Calculated properties

crystal; space group; system; method; remark; result
langasite-type Ca3Al3NbSi2O14; -; point defect N_{O}, 6g site at (0.09, 0.23, 0.76); r2SCAN with HSE06 band edges; -; "transition level above valence band (+3/+2) 1.09 eV; transition level below conduction band (+3/+2) 4.50 eV; transition level above valence band (0/-1) 2.23 eV; transition level below conduction band (0/-1) 3.36 eV"
B3 aluminum arsenide; -; Te_{As}–H_{i} complex; HSE06; Te_As–H_i(+2) is lower with its parts further apart; "metastable transition level above valence band (+2/+1) 1.03 eV; metastable transition level below conduction band (+2/+1) 1.06 eV"
Cu3NbSe2S2; Cmm2; S vacancy; r2SCAN with HSE06 band edges; -; "transition level above valence band (+1/0) 1.00 eV; transition level below conduction band (+1/0) 1.32 eV; transition level above valence band (0/-1) 2.04 eV; transition level below conduction band (0/-1) 0.28 eV"
hafnia; -; migration of the nitrogen interstitial, monoclinic, 3+ charge state; r2SCAN; this method missed its lab check; migration barrier (within the (1 0 0) plane) 1.73 eV
zinc(II) oxide; -; migration of the antimony interstitial, wurtzite, 3+ charge state; RPA+ on HSE06's orbitals; "In r2SCAN a form with the displaced host atom further from the guest, or the host further rearranged, lies up to 0.3 eV below the lowest compact form; this method missed its lab check"; migration barrier (within the (0 0 1) plane) 1.05 eV
niobium iridium indium antimonide Nb2Ir2InSb; #122; (001) surface plane, Nb2InSb termination above 2 Ir, from the bulk band edges; r2SCAN; -; electron affinity 3.9 eV
chalcopyrite ZnSiAs2; I-42d; Li on Zn's site, in the growth that favours it most; r2SCAN with HSE06 band edges; -; formation energy with Fermi level in mid gap 0.05 eV
SrGa2Si2O8; #15; point defect Cr_{Ga}, site (0.13, 0.07, 0.88), multiplicity 8, Wyckoff letter f; r2SCAN with HSE06 band edges; -; "unpaired electrons (charge +3) 0.00; unpaired electrons (charge +2) 1; unpaired electrons (charge +1) 2; unpaired electrons (charge 0) 3; unpaired electrons (charge -1) 4; unpaired electrons (charge -2) 3"